Computed values

r²SCAN run on wurtzite ZnO, vacancy-H pair (V(Zn)–Hᵢ), charge -1, Cs symmetry, local vibrational mode: the 2nd highest of 5 found about its light atoms, a bend or wag of H across its bond to O (remark: further local modes may be missing) finished: isotope shift of the harmonic wavenumber (D in place of the defect's H) = -222.8 cm-1, harmonic H/D wavenumber ratio (D in place of the defect's H) = 1.341, isotope shift of the harmonic wavenumber (¹⁸O in place of ¹⁶O at an O 0.98 Å from the defect's H) = -3.1 cm-1
harmonic transition-state theory on rev-vdW-DF2 run on ring-opening reaction of cyclo[CH(O)CHCHCHCH]* to adsorbed CHCHCHCHCHO over Ru(0001) (remark: this method missed its lab check on barriers) finished: log10 of the forward rate constant in s⁻¹ (200 °C) = 6.8, log10 of the forward rate constant in s⁻¹ (300 °C) = 7.9, log10 of the forward rate constant in s⁻¹ (400 °C) = 8.7, log10 of the backward rate constant in s⁻¹ (300 °C) = 2.2
r²SCAN run on erbium-doped Hf₀.₅Zr₀.₅O₂ in the polar Pca2_1 phase, Er on 6.25% of cation sites with compensating V_O on 1.56% of O sites, zero pressure, one Hf₁₅Zr₁₅Er₂O₆₃ SQS (remark: not checked against measurements) finished: lattice constant a = 5.277 Å, lattice constant b = 5.065 Å, lattice constant c = 5.105 Å
r²SCAN run on HfZrO₄ (space group Pc), C-N pair (C(O)–N(O)), polar orthorhombic phase, Hf and Zr in alternate (001) planes, charge +1, at a 4-fold site of O, C1 symmetry, local vibrational mode: the only one, mainly a stretch of N-C finished: share of the mode's kinetic energy (on the defect's C) = 0.54, share of the mode's kinetic energy (on the defect's N) = 0.46
HSE06 ΔSCF on r2SCAN+rVV10 geometries run on hydroxylated monoclinic HfO2(-111), with 2.3 terminal OH and 2.3 bridging OH per nm², N atom (in C10H24MoN3; bonded to 2 C and Mo, and to Hf of the surface) of the adsorbed product of the step O-H* + Mo(NtBu)2(NMe2)2 → O-Mo(NtBu)2(NMe2)* + HNMe2, coverage 0.76 per nm² (remark: its lab check passed, but had no case like this; the product may have lower forms) finished: core-level N 1s binding energy (from the vacuum level of the adsorbate-free surface, calibrated to one measured line) = 403.42 eV
HSE06-D3(BJ)//r2SCAN+rVV10 run on non-crystalline SiO₂ with 4.1 surface OH groups per square nanometer, reaction C2F3O2* + H* → CF3COOH at a full inhibitor layer of CF3COOH (bound by CF3COOH + OH* → C2O2F3* + H2O; 3.4 per nm²), in-plane cell area 1.45 nm² (remark: r2SCAN+rVV10 missed its lab check on layers' densities and losses; one patch of a glass that a learned potential made; the slab has a lower form) finished: reaction energy (to the separated products) = 1.39 eV
r2SCAN+rVV10//rev-vdW-DF2 run on the reaction AlCl2I* → AlCl2* + I* on Al-terminated Al3Ti(110) (remark: the same calculation in rev-vdW-DF2 missed its lab check) finished: activation barrier from the adsorbed reactant = 0.08 eV, energy of the transition state relative to the gas-phase reactant = -2.18 eV
r2SCAN+rVV10 + harmonic transition-state theory on rescaled rev-vdW-DF2 geometries and vibrations run on outward diffusion of H at the Cu(110) surface, 1.8 H atoms/nm², from its most stable site up to 2.15 Å deep to that on the surface, no tunneling finished: log10 of the rate constant in s⁻¹ (200 °C) = 8.0, log10 of the rate constant in s⁻¹ (300 °C) = 8.9, log10 of the rate constant in s⁻¹ (400 °C) = 9.5
r²SCAN run on extra Ga atom in PSG with P:Si = 1:8, average of the lowest-energy sites of the cells (remark: not checked against measurements; the glass is a bond-switching model) finished: transition level above valence band (+3/+1) = 0.69 eV, transition level above valence band (+1/0) = 4.55 eV
B2GP-PLYP-D3(BJ)//ωB97X-D3(BJ) run on the gas-phase dissociative ionization e⁻ + phenol → OPh + H⁺ + 2 e⁻ (remark: this method's mean absolute error is over its lab check's limit; spin-contaminated) finished: thermochemical threshold energy at 0 K = 17.35 eV
LAK on r2SCAN geometries run on a-InGaZnO (In:Ga:Zn = 2:2:1), O atom (bonded to 2 In and 1 Ga at 1.85 to 2.15 Å), quenched structure 6, no defects (remark: such values missed their lab check; a learned potential made the glass) finished: quadrupole coupling C_Q of ¹⁷O = 2.50 MHz
transition-state theory on ωB97M-V//r2SCAN+rVV10 run on amorphous Al₂O₃ with 7.2 OH per nm² plus the O-WF₅* groups left by O-H* + WF₆ → O-WF₅* + HF, H2 adsorbed, 1.11 nm² slab cell, gas phase at 10 Pa (remark: not checked against measurements; one patch of a glass that a learned potential made; the precursor's own reaction is doubtful; the slab has a lower form) finished: log10 of the equilibrium fractional coverage by the intact molecule, ignoring reactions (250 °C) = -7.8
ωB97M-V/SMD//B3LYP-D4 run on second transition state in the aqueous cleavage of the Si-O bond of SiF-O at a corner of the cage Si4O6, whose other corners bear H (a cluster model of SiO2) by F⁻, 3 further explicit waters, etchant at 1 mol/L, associative path; at this point: Si-O breaks finished: Si-O Wiberg bond order (bond to the leaving group) = 0.20, intrinsic atomic orbital charge on the central Si = 2.00 e, intrinsic atomic orbital charge on the leaving O = -1.02 e
r2SCAN with HSE06 band edges + a polaron self-interaction correction run on cuprite (Cu₂O), interstitial F atom, best-case growth conditions for incorporation, μ_F = -2.8 eV with the elemental standard state as zero (remark: a lower state may be missing; not checked against measurements) finished: formation energy with Fermi level at valence band top (charge 0) = 1.28 eV
rev-vdW-DF2 run on the reaction SiBr2Cl* → SiBrCl* + Br* on Si-terminated NbSi2(10-12) (remark: not checked against measurements) finished: reaction energy (each species adsorbed separately) = -0.41 eV
ωB97M-V/SMD//B3LYP-D4 run on the aqueous oxidation of the Ge-H bond of GeH(SiH3)2-H (a cluster model of SiGe) by HO2⁻, 3 further explicit waters, etchant at 1 mol/L (remark: this method missed its lab check) finished: Gibbs energy of the reactant complex relative to the separated reactants (25 °C) = 18.3 kJ/mol, Gibbs energy of the product complex relative to the separated reactants (25 °C) = -328.6 kJ/mol